Computed values

With a mean-field microkinetic model on r2SCAN+rVV10//rev-vdW-DF2 (worse than guessing on published processes), we obtain for thermal ALD of Mo on Mo(110) from Mo(CH2CHCHCH2)3, then H2O (doses: 10 Pa for 2 s then 100 Pa for 10 s, with 5 s purges) (remark: this model missed its lab check; the precursor already loosens a ligand as it lands; the model has no sink for the precursor's carbon, so any that stays limits growth; saturation is unsure, as dense layers rebuild the surface; no growth of Mo, with solid MoC favoured; that may be false, as this functional puts deposition too far uphill) a net Mo growth per cycle (400 °C) of 0.055 atoms/nm².